Computed values

barium magnesium mercury antimonide BaMgHgSb₂ (No. 156) | HSE06+D3 | magnetic moment 0.00 μB per atom
inverse perovskite Sr₃GeO (No. 62) | DFT-r2SCAN | magnetic moment 0.00 μB per atom